Within DFT (r2SCAN), Hf$_3$ON (R3c, rhombohedral) is found to have an E$_{form}$ of -1.9 eV atom⁻¹.
Within DFT (r2SCAN), GaHf$_3$C$_2$ (P6$_3$/mmc, hexagonal) is found to have a plasma energy ħω_p (r2SCAN) of 3.90 eV, a r2SCAN resistivity of a square wire of width 8 nm at 300 K of 29.2 μΩ cm, a phonon contribution to the electrical resistivity at 77 K (Ziman formula) of 3.88 μΩ cm, a τ$_{Drude}$ (300 K, r2SCAN) of 15.1 fs, a phonon-limited temperature coefficient of resistivity α (r2SCAN, 300 K) of 0.371 % per K and a resistivity anisotropy ρ$_{max}$/ρ$_{min}$ (r2SCAN) of 5.42.
Within derived from AMSET without the carriers' screening of phonons (r²SCAN's bands fitted to HSE06's, with spin-orbit coupling), and from the phonons' Boltzmann equation (r²SCAN), V$_2$Zn$_3$O$_8$ (Cmce, orthorhombic) is found to have a ZT_max (n-type, T = 900 K, κ$_{ph}$ scaled from 300 K) of 0.095.
Within DFT (r2SCAN), NiTeO$_4$ (P2$_1$/c, monoclinic) is found to have a crystal density of 6.33 g/cc, an energy relative to competing phases of -55 meV atom⁻¹ and a cohesive energy E$_c$ of 4.17 eV atom⁻¹.
Within DFT (r2SCAN), M'-TaYO$_4$ (P2/c, monoclinic) is found to have a high-frequency dielectric constant ε$_∞$ (r2SCAN) of 4.30.
Pt$_7$Sb (Fm$\bar{3}$m, cubic) was studied in the Boltzmann equation for a metal (on r²SCAN's electron-phonon coupling, with PBEsol's spin-orbit correction), where its electron λ$_{mfp}$ (300 K, r2SCAN, any SOC correction applied) equals 2.6 nm, its resistivity due to phonon scattering at 300 K, calculated with the r2SCAN functional and any correction for spin-orbit interaction equals 70.98 μΩ cm, its r2SCAN resistivity of a square wire of width 8 nm at 300 K, including any spin-orbit correction equals 83.4 μΩ cm, its Drude relaxation time at 300 K (r2SCAN, with any spin-orbit correction) equals 6.9 fs, its resistivity anisotropy ρ$_{max}$/ρ$_{min}$ (r2SCAN, with any spin-orbit correction) equals 1.00 and its phonon-limited resistivity at 300 K along the most conductive direction (r2SCAN, with any spin-orbit correction) equals 70.98 μΩ cm.
FeSn2 (I4/mcm) was studied in DFT (r2SCAN), where its second-largest principal plasma energy ħω_p as a fraction of the largest equals 1, its solar absorptance of a flat surface equals 37 %, its visible light transmission (VLT) at 200 nm film thickness equals 0.00 %, its −Re(ε)/Im(ε) at a wavelength of 555 nm equals 0.00, its R(555 nm) equals 62 % and its variation of reflectance R with polarisation at 555 nm equals 2 points.
Within DD-r²SCANH, Si$_2$CN$_4$ (Aea2, orthorhombic) is found to have a bandgap difference (lowest direct − fundamental, DD-r2SCANH) of 0.06 eV.
CdSn3Nb2O9 (Cm) was studied in DFT (r2SCAN), where its net magnetization equals 0.0 μB/atom.
The (10$\bar{1}$1) surface plane of In$_2$ZnS$_4$ (R3m, rhombohedral) was studied in r²SCAN+rVV10 (remark: may be polar), where its surface formation energy equals 0.7 J/m2.
InSiTe (R$\bar{3}$m, rhombohedral) was studied in G0W0@r²SCAN (with r²SCAN's spin-orbit coupling added), where its computed smallest direct gap from G0W0 with spin-orbit coupling equals 1.12 eV and its computed G0W0+SOC direct–fundamental gap difference equals 0.00 eV.
Pd$_3$Ta$_2$Se$_8$ (Pbam, orthorhombic) was studied in hybrid DFT (HSE06), where its computed smallest valence-to-conduction band separation at the same k-point equals 1.30 eV.
V2AgN (P63/mmc) was studied in DFT (r2SCAN), where its net magnetization equals 0.0 μB/atom.
Within DFT (r2SCAN), Ta$_2$Te$_2$S (P2$_1$/m, monoclinic) is found to have a rigidity modulus of 39 GPa and a Young modulus of 99 GPa.
Within DFT (r2SCAN), RbNb4HO5 (P4/mmm) is found to have a crystal density of 6.23 g/cc, an energy relative to competing phases of -11 meV atom⁻¹, a cohesive energy E$_c$ of 6.03 eV atom⁻¹ and a Fermi-level density of states of 0.17 per eV per atom.
Sn$_3$Te$_4$ (Cmmm, orthorhombic) was studied in DFT (r2SCAN), where its rigidity modulus equals 16 GPa and its Young modulus equals 41 GPa.
Within r²SCAN+rVV10, SnLiAs (P6$_3$mc, hexagonal) is found to have a computed smallest valence-to-conduction band separation at the same k-point of 1.25 eV.
The ($\bar{1}$11) surface plane of SnTi$_4$O$_{10}$ (P$\bar{1}$, triclinic) was studied in DFT (r2SCAN), where its surface formation energy equals 0.7 J/m2.
5H-AlCaSi (P$\bar{6}$m2, hexagonal) was studied in DFT (r2SCAN), where its TD-DFT optical penetration depth δ$_p$ at λ = 30.4 nm equals 29.6 nm, its TD-DFT optical penetration depth δ$_p$ at λ = 58.4 nm equals 147.9 nm, its TDDFT reflectance at 30.4 nm equals 0.81 % and its TDDFT reflectance at 58.4 nm equals 0.80 %.
The (121) surface plane of NiYO$_3$ (Pnma, orthorhombic) was studied in DFT (r2SCAN), where its surface formation energy equals 1.4 J/m2.
Within hybrid DFT (HSE06), Tl$_3$BO$_3$ (P6$_3$/m, hexagonal) is found to have a computed smallest valence-to-conduction band separation at the same k-point of 2.28 eV.
Within DFT (r2SCAN), the (001) surface plane of Co$_4$TaSc$_3$ (P4/mmm, tetragonal) is found to have a surface formation energy of 2.0 J/m2.
Within DFT (r2SCAN), orthorhombic CrYO$_3$ (remark: without scattering by spins) is found to have a BTE-calculated LTC along the a axis at 300 K using r2SCAN of 9.56 W m⁻¹ K⁻¹, a component of the lattice thermal conductivity tensor along b at 300 K (DFT-r2SCAN, BTE) of 9.64 W m⁻¹ K⁻¹, a lattice thermal conductivity along the c axis at 300 K (BTE, r2SCAN) of 9.73 W m⁻¹ K⁻¹, an average lattice thermal conductivity κ$_L$ at 300 K without isotope scattering (Boltzmann transport equation, r2SCAN) of 9.67 W m⁻¹ K⁻¹ and a largest eigenvalue of κ$_{lat}$ (r2SCAN, phonon BTE, T = 300 K) of 9.73 W m⁻¹ K⁻¹.
The (010) surface plane of VTiB$_3$ (Cmcm, orthorhombic) was studied in DFT (r2SCAN), where its electron work function equals 3.8 eV.
GeSi3O8 (P3221) was studied in DFT (r2SCAN), where its maximum zone-center phonon frequency without the nonanalytic correction equals 1170 cm⁻¹, its dominant Raman peak position (120–400 cm⁻¹ window) equals 226 cm⁻¹, its absolute Raman efficiency of the dominant line in the 120–400 cm⁻¹ window equals 30.0 10⁻⁹ per cm and steradian, its Raman area ratio A$_{peak}$/A$_{total}$ (strongest peak within 120–400 cm⁻¹ over full spectrum) equals 22 % and its total Raman scattering efficiency in the 120–400 cm⁻¹ range (excluding LO modes) equals 51.8 10⁻⁹ per cm and steradian.
wurtzite LiCl was studied in Boltzmann equation in r²SCAN+rVV10, where its ⟨Γ/ω⟩ (phonon BTE, r2SCAN, 300 K) equals 2.31 %.
Co$_4$GdB (P6/mmm, hexagonal) was studied in DFT (r2SCAN), where its max. atomic moment equals 7.23 Bohr magnetons, its magnetization equals 0.40 T, its unsigned degree of spin polarisation at E$_F$ equals 32 % and its lowest energy among non-FM spin configurations, referenced to FM equals -49 meV per magnetic atom. In experiments on it, the saturation moment per atom is 0.542 μB.
Bi$_2$Ba$_5$O$_2$ (P4/mmm, tetragonal) was studied in r²SCAN+rVV10, where its crystal density equals 6.19 g/cc, its energy relative to competing phases equals 42 meV atom⁻¹ and its cohesive energy E$_c$ equals 4.37 eV atom⁻¹.
Within DFT (r2SCAN), GaBiTeO$_6$ (P312, trigonal) is found to have a low-frequency dielectric constant of 24.
Within r²SCAN+rVV10, LuSmO$_3$ (Pnma, orthorhombic) is found to have a largest longitudinal-mode acousto-optic figure of merit of 1.07 10⁻¹⁵ s³/kg, a largest Brillouin scattering figure of merit n⁷p²/ρv of 52.6 10⁻⁹ m² s/kg, a pressure dependence of the mean index of refraction d⟨n⟩/dP of 1.52 10⁻³ per GPa and a max. stress optical coefficient (SOC) of 4.64 per TPa.
Within r²SCAN+rVV10, Sr2SiS4 (P21/m) is found to have a bulk modulus of 42 GPa.
InNiY (P$\bar{6}$2m, hexagonal) was studied in r²SCAN+rVV10, from the optical spectrum, where its Drude plasma frequency equals 3.80 eV.